DFT results

C15 ZrMo2 in Fd-3m by EAM (force field) => lowest optical phonon at the zone centre (negative if imaginary) 124.5 cm⁻¹
trigonal Ac2S2Te in P-3m1 by PET-OMat-S (machine-learned potential) => lowest optical phonon at the zone centre (negative if imaginary) 56.13 cm⁻¹
rhombohedral Pt3Cu4 in R3m by EAM (force field) => lowest optical phonon at the zone centre (negative if imaginary) 32.01 cm⁻¹
orthorhombic Rb2GeClBr3 in Immm by PET-OMAD-S (machine-learned potential) => lowest optical phonon at the zone centre (negative if imaginary) -61.51 cm⁻¹
orthorhombic CaYCo2Al in Imm2 by DFT (PBEsol) => lowest optical phonon at the zone centre (negative if imaginary) 116.1 cm⁻¹
tetragonal Nb2Fe3Al in P4/mmm by PET-OMat-S (machine-learned potential) => lowest optical phonon at the zone centre (negative if imaginary) 100.9 cm⁻¹
TiMo2AlC2 in P63/mmc by hybrid DFT (HSE06) => lowest optical phonon at the zone centre (negative if imaginary) 71.25 cm⁻¹
trigonal Ca3Cu2Cd2P4 in P-3m1 by DFT (r2SCAN) => lowest optical phonon at the zone centre (negative if imaginary) 59.31 cm⁻¹
tetragonal Zr2RuPt3Si4 in P-4m2 by PET-OMAD-S (machine-learned potential) => lowest optical phonon at the zone centre (negative if imaginary) 66.29 cm⁻¹
AuS2Cl in C2221 by PET-OMat-S+D3(BJ) (machine-learned potential) => lowest optical phonon at the zone centre (negative if imaginary) 52.72 cm⁻¹
monoclinic S2As2O9 in P2_1/c, at a pressure of 1.5 GPa by rVV10 => lowest optical phonon at the zone centre (negative if imaginary) 31.22 cm⁻¹
hexagonal LiAgSi2 in P-6m2 by DFT (PBEsol) => lowest optical phonon at the zone centre (negative if imaginary) 73.77 cm⁻¹
RbCuGe2 in P42/mmc by BEEF-vdW => lowest optical phonon at the zone centre (negative if imaginary) -73.02 cm⁻¹
rhombohedral WTe2F in R-3m by PET-OMat-S (machine-learned potential) => lowest optical phonon at the zone centre (negative if imaginary) -117.2 cm⁻¹
C28F14O6 in P21/c by rVV10 => lowest optical phonon at the zone centre (negative if imaginary) 14.91 cm⁻¹
tetragonal KNaSe in P4/nmm by MACE-MPA-0 (machine-learned potential) => lowest optical phonon at the zone centre (negative if imaginary) 75.28 cm⁻¹